Simulation summary

- surface-bound F atom on a slab of CoAl(110) with Al and Co in the top layer, F coverage 4.4 atoms/nm² (3 per cell), most weakly bound adatom at its most stable site, the rest staying adsorbed: rev-vdW-DF2 F z-coordinate relative to the top atoms of the clean slab (positive towards vacuum) 1.29 Å, distance between F and the closest Al atom 1.98 Å, distance between F and the closest Co atom 2.11 Å, d(F–F) to the nearest other atom of the adlayer 2.84 Å, Bader charge of the fluorine atom -0.88 e
- atomic fluorine incorporated interstitially just below the (100)-oriented Mo surface, F coverage of 1.3 atoms/nm², most favorable site 2.15 to 4.3 Å beneath the surface: rev-vdW-DF2 F z-coordinate relative to the top atoms of the clean slab (positive towards vacuum) -4.48 Å, distance between F and the closest Mo atom 2.04 Å, Bader charge of the fluorine atom -0.81 e
- F at a subsurface interstitial site of the Si/Ti-terminated Ti5Si3(0001) surface, F areal density 2.1 nm⁻², energetically preferred site in the top 2.15 Å of the solid: rev-vdW-DF2 (remark: not fully relaxed) F z-coordinate relative to the top atoms of the clean slab (positive towards vacuum) -1.29 Å, distance between F and the closest Ti atom 2.23 Å, Bader charge of the fluorine atom -0.88 e
- subsurface interstitial F under the Si-terminated C49-TiSi2(021) surface, axes a < c < b, 1.2 F atoms/nm², most stable site 2.37 to 4.73 Å deep: rev-vdW-DF2 (remark: the real surface would probably be partly covered by its own adatoms; metastable, as a structure with a displaced host atom lies lower) F z-coordinate relative to the top atoms of the clean slab (positive towards vacuum) -3.80 Å, distance between F and the closest Si atom 1.72 Å, distance between F and the closest Ti atom 2.06 Å, Bader charge of the fluorine atom -0.96 e
- subsurface interstitial F under the Si/Ti-terminated TiSi(210) surface, axes b < c < a, 1.0 F atoms/nm², most stable site 2.15 to 4.3 Å deep: rev-vdW-DF2 F z-coordinate relative to the top atoms of the clean slab (positive towards vacuum) -4.08 Å, distance between F and the closest Ti atom 2.09 Å, distance between F and the closest Si atom 2.49 Å, Bader charge of the fluorine atom -0.88 e